First-principles data

formula, method, remark, result
W(CH)* → W* + CH* on the W(110) surface, rev-vdW-DF2, this method missed its lab check, activation barrier from the adsorbed reactant 0.12 eV
splitting of chemisorbed HCN into adsorbed CH and a nitrogen adatom on Si-terminated MoSi2(112) with the tetragonal structure, rev-vdW-DF2, this method missed its lab check; the surface itself rearranges, activation barrier from the adsorbed reactant 1.06 eV; energy of the transition state relative to the gas-phase reactant -0.60 eV
Mo(NH2)I* rearrangement to Mo(HI)(NH)* over Mo/N-terminated β-Mo2N(001), r2SCAN+rVV10//rev-vdW-DF2, "the same calculation in rev-vdW-DF2 missed its lab check; the program warned about an electronic state; a lower path, on which other bonds change too, may exist; the barrier may be too low, as DFT didn't follow the whole path", activation barrier from the adsorbed reactant 3.49 eV
scission of surface-bound CHCHCHCCHCH into surface-bound CHCHCCH and C2H2 on Ru(10-11), rev-vdW-DF2, this method missed its lab check, activation barrier from the adsorbed reactant 0.69 eV